Computed values

With r2SCAN meta-GGA, we obtain for orthorhombic Pt2Cu3Zn3 (Pmmm) an interband ε_2 at 0.5 eV of 85, an interband ε_2 at 0.75 eV of 52, an interband ε_2 at 1 eV of 30, an interband ε_2 at 1.25 eV of 19, an interband ε_2 at 1.5 eV of 14 and an interband ε_2 at 2 eV of 11.
With r2SCAN meta-GGA, we obtain for Nd3Zn11 (Immm) an interband ε_2 at 0.5 eV of 78, an interband ε_2 at 0.75 eV of 50, an interband ε_2 at 1 eV of 42, an interband ε_2 at 1.25 eV of 34, an interband ε_2 at 1.5 eV of 31 and an interband ε_2 at 2 eV of 22.
Calculations on hexagonal ZrRuGa (P-62m) with r2SCAN meta-GGA yield an interband ε_2 at 3 eV of 22 and an interband ε_2 at 5 eV of 9.7.
Calculations on rhombohedral Co2AuSi4 (R-3m) with r2SCAN meta-GGA yield an interband ε_2 at 0.5 eV of 37, an interband ε_2 at 0.75 eV of 20, an interband ε_2 at 1 eV of 13, an interband ε_2 at 1.25 eV of 12, an interband ε_2 at 1.5 eV of 14 and an interband ε_2 at 2 eV of 11.
With r2SCAN meta-GGA, we obtain for cubic Zr4Ir2N (Fd-3m) an interband ε_2 at 3 eV of 16 and an interband ε_2 at 5 eV of 11.
Calculations on monoclinic KHg2F6 (C2/m) with r2SCAN+rVV10 yield an interband ε_2 at 0.5 eV of 0.00, an interband ε_2 at 0.75 eV of 0.00, an interband ε_2 at 1 eV of 0.00, an interband ε_2 at 1.25 eV of 0.00, an interband ε_2 at 1.5 eV of 0.09 and an interband ε_2 at 2 eV of 0.31.
Calculations on CaCo2BP (I4mm) with r2SCAN meta-GGA yield an interband ε_2 at 0.5 eV of 19, an interband ε_2 at 0.75 eV of 18, an interband ε_2 at 1 eV of 17, an interband ε_2 at 1.25 eV of 21, an interband ε_2 at 1.5 eV of 21 and an interband ε_2 at 2 eV of 19.
With r2SCAN meta-GGA, we obtain for orthorhombic Ba2InGa3 (Fmmm) an interband ε_2 at 0.5 eV of 24, an interband ε_2 at 0.75 eV of 20, an interband ε_2 at 1 eV of 20, an interband ε_2 at 1.25 eV of 27, an interband ε_2 at 1.5 eV of 17 and an interband ε_2 at 2 eV of 5.5.
Calculations on orthorhombic TaNb6W5 (Immm) with r2SCAN meta-GGA yield an interband ε_2 at 3 eV of 20 and an interband ε_2 at 5 eV of 23.
Calculations on monoclinic Hf3TaSb (C2/m) with r2SCAN meta-GGA yield an interband ε_2 at 0.5 eV of 52, an interband ε_2 at 0.75 eV of 45, an interband ε_2 at 1 eV of 31, an interband ε_2 at 1.25 eV of 28, an interband ε_2 at 1.5 eV of 28 and an interband ε_2 at 2 eV of 25.
With r2SCAN meta-GGA, we obtain for tetragonal CaMn2Si2 (I4/mmm) an interband ε_2 at 0.5 eV of 19, an interband ε_2 at 0.75 eV of 9.7, an interband ε_2 at 1 eV of 7.1, an interband ε_2 at 1.25 eV of 9.2, an interband ε_2 at 1.5 eV of 16 and an interband ε_2 at 2 eV of 26.
With r2SCAN meta-GGA, we obtain for Ca2Cu2Sn3 (Cmcm) an interband ε_2 at 3 eV of 15 and an interband ε_2 at 5 eV of 6.5.
With r2SCAN+rVV10, we obtain for orthorhombic AgGe2SbTe4 (Fmm2) an interband ε_2 at 3 eV of 16 and an interband ε_2 at 5 eV of 5.0.
With r2SCAN meta-GGA, we obtain for orthorhombic NbRhPt (Cmcm) an interband ε_2 at 0.5 eV of 71, an interband ε_2 at 0.75 eV of 53, an interband ε_2 at 1 eV of 38, an interband ε_2 at 1.25 eV of 35, an interband ε_2 at 1.5 eV of 37 and an interband ε_2 at 2 eV of 32.
With r2SCAN meta-GGA, we obtain for tetragonal MnCoAl2 (I4/mmm) an interband ε_2 at 0.5 eV of 36, an interband ε_2 at 0.75 eV of 25, an interband ε_2 at 1 eV of 19, an interband ε_2 at 1.25 eV of 21, an interband ε_2 at 1.5 eV of 25 and an interband ε_2 at 2 eV of 30.
With r2SCAN meta-GGA, we obtain for Sc3Ag2Au (P4/mmm) an interband ε_2 at 0.5 eV of 67, an interband ε_2 at 0.75 eV of 21, an interband ε_2 at 1 eV of 8.4, an interband ε_2 at 1.25 eV of 6.4, an interband ε_2 at 1.5 eV of 7.0 and an interband ε_2 at 2 eV of 5.3.
With r2SCAN meta-GGA, we obtain for monoclinic PdPt2Ag6 (C2/m) an interband ε_2 at 3 eV of 9.4 and an interband ε_2 at 5 eV of 4.2.
Calculations on tetragonal CaBi2Cu2O4Te2 (I4/mmm) with r2SCAN+rVV10 yield an interband ε_2 at 3 eV of 1.3 and an interband ε_2 at 5 eV of 8.7.
With r2SCAN meta-GGA, we obtain for Nb2Au (I4/mmm) an interband ε_2 at 0.5 eV of 44, an interband ε_2 at 0.75 eV of 42, an interband ε_2 at 1 eV of 43, an interband ε_2 at 1.25 eV of 40, an interband ε_2 at 1.5 eV of 39 and an interband ε_2 at 2 eV of 26.
With r2SCAN meta-GGA, we obtain for Li8BaAg4 (I4/mmm) an interband ε_2 at 0.5 eV of 93, an interband ε_2 at 0.75 eV of 69, an interband ε_2 at 1 eV of 38, an interband ε_2 at 1.25 eV of 19, an interband ε_2 at 1.5 eV of 10 and an interband ε_2 at 2 eV of 4.6.
Calculations on monoclinic Mg6Zn5 (C2/m) with r2SCAN meta-GGA yield an interband ε_2 at 3 eV of 7.3 and an interband ε_2 at 5 eV of 1.5.
With r2SCAN meta-GGA, we obtain for cubic Ti3Rh (Pm-3n) an interband ε_2 at 3 eV of 12 and an interband ε_2 at 5 eV of 9.4.
With r2SCAN meta-GGA, we obtain for YAuIn3 (I4mm) an interband ε_2 at 3 eV of 19 and an interband ε_2 at 5 eV of 3.8.
Calculations on rhombohedral PdPt2Au (R-3m) with r2SCAN meta-GGA yield an interband ε_2 at 0.5 eV of 127, an interband ε_2 at 0.75 eV of 66, an interband ε_2 at 1 eV of 38, an interband ε_2 at 1.25 eV of 29, an interband ε_2 at 1.5 eV of 25 and an interband ε_2 at 2 eV of 18.
With r2SCAN meta-GGA, we obtain for PrCu2Sn2 (P4/nmm) an interband ε_2 at 0.5 eV of 57, an interband ε_2 at 0.75 eV of 32, an interband ε_2 at 1 eV of 20, an interband ε_2 at 1.25 eV of 19, an interband ε_2 at 1.5 eV of 18 and an interband ε_2 at 2 eV of 21.
With r2SCAN+rVV10, we obtain for hexagonal Ac2Rh2I (P-6m2) an interband ε_2 at 0.5 eV of 1.4, an interband ε_2 at 0.75 eV of 6.3, an interband ε_2 at 1 eV of 11, an interband ε_2 at 1.25 eV of 26, an interband ε_2 at 1.5 eV of 26 and an interband ε_2 at 2 eV of 18.
With r2SCAN meta-GGA, we obtain for Mn2Ni9Al (P4/mmm) an interband ε_2 at 3 eV of 16 and an interband ε_2 at 5 eV of 6.3.
With r2SCAN meta-GGA, we obtain for tetragonal Y5RhPd4 (P4/mmm) an interband ε_2 at 3 eV of 6.0 and an interband ε_2 at 5 eV of 9.7.
Calculations on Ir2InSi (P2/m) with r2SCAN meta-GGA yield an interband ε_2 at 3 eV of 14 and an interband ε_2 at 5 eV of 10.
With r2SCAN meta-GGA, we obtain for tetragonal FeAgZn2 (P4/mmm) an interband ε_2 at 3 eV of 9.6 and an interband ε_2 at 5 eV of 6.3.
With r2SCAN meta-GGA, we obtain for cubic Yb (ytterbium) (Im-3m) an interband ε_2 at 0.5 eV of 69, an interband ε_2 at 0.75 eV of 45, an interband ε_2 at 1 eV of 32, an interband ε_2 at 1.25 eV of 26, an interband ε_2 at 1.5 eV of 22 and an interband ε_2 at 2 eV of 17.
Calculations on monoclinic SrAu2BiSb (P21/m) with r2SCAN+rVV10 yield an interband ε_2 at 3 eV of 18 and an interband ε_2 at 5 eV of 6.5.